NbSe2 [R-3m], lattice fixed to that of NbS2 by PBE+D3(BJ) (remark: without LO-TO splitting) => highest-frequency Γ mode without LO–TO splitting 332 cm⁻¹